Computed values

r2SCAN meta-GGA run on CoPdP (space group P4/nmm) finished: ω_max = 449 1/cm, mean phonon frequency = 232 1/cm, Debye temperature θD from the average phonon frequency = 446 K, largest phonon DOS gap = 33 1/cm, energy of zero-point lattice vibrations = 43.2 meV/atom, specific isochoric heat capacity cv at T = 298 K = 0.337 kJ/(kg K)
r2SCAN+rVV10 run on Sr5CaSe6 (space group C2/m) finished: ω_max = 220 1/cm, maximum ωLO(Γ) = 220 1/cm, mean phonon frequency = 125 1/cm, Debye temperature θD from the average phonon frequency = 240 K, largest phonon DOS gap = 0 1/cm, energy of zero-point lattice vibrations = 23.3 meV/atom
r2SCAN meta-GGA run on AgZn2GaSe4 (space group I-42m) finished: ω_max = 268 1/cm, maximum ωLO(Γ) = 268 1/cm, mean phonon frequency = 146 1/cm, Debye temperature θD from the average phonon frequency = 280 K, largest phonon DOS gap = 13 1/cm, energy of zero-point lattice vibrations = 27.1 meV/atom
r2SCAN meta-GGA run on CoCN2 (space group P63/mmc) finished: ω_max = 2180 1/cm, mean phonon frequency = 552 1/cm, Debye temperature θD from the average phonon frequency = 1059 K, largest phonon DOS gap = 686 1/cm, energy of zero-point lattice vibrations = 102.6 meV/atom, specific isochoric heat capacity cv at T = 298 K = 0.676 kJ/(kg K)
r2SCAN+U run on ZnW2O6 (space group Cc) finished: ω_max = 886 1/cm, maximum ωLO(Γ) = 886 1/cm
r2SCAN meta-GGA run on TiSiO4 (space group F-43m) (remark: has imaginary modes) finished: ω_max = 1161 1/cm, maximum ωLO(Γ) = 1138 1/cm
r2SCAN+rVV10 run on Rb3Au3Sb2 (space group R-3m) finished: ω_max = 195 1/cm, maximum ωLO(Γ) = 195 1/cm, mean phonon frequency = 78 1/cm, Debye temperature θD from the average phonon frequency = 149 K, largest phonon DOS gap = 17 1/cm, energy of zero-point lattice vibrations = 14.5 meV/atom
r2SCAN meta-GGA run on GdBi2O4Cl (space group P4/mmm) finished: ω_max = 580 1/cm, mean phonon frequency = 254 1/cm, Debye temperature θD from the average phonon frequency = 487 K, largest phonon DOS gap = 0 1/cm, energy of zero-point lattice vibrations = 47.2 meV/atom, specific isochoric heat capacity cv at T = 298 K = 0.253 kJ/(kg K)